Calculated properties

According to r2SCAN meta-GGA, an In atom (neighbours O at 2.12, 2.21, 2.22, 2.23, 2.24 and 2.28 Å; nearest metal Ga at 2.92 Å; 3.62 Å from the defect) at interstitial H (charge 0; as H on metal; nearest metals Zn at 1.7 Å, In at 2.1 Å, Ga at 2.7 Å, Zn at 2.8 Å and Ga at 3.0 Å) in amorphous InGaZnO4 cooled from the melt at 270 K/ps (remark: a learned potential made the glass; the structure isn't a minimum in HSE06; this form is never the stable one in HSE06) has a s-like net spin within the atom's PAW radius of -0.001 electrons, a p-orbital spin population in the atom's PAW sphere of -0.001 electrons and a n_d↑ − n_d↓ in the atom's PAW sphere of 0.001 electrons.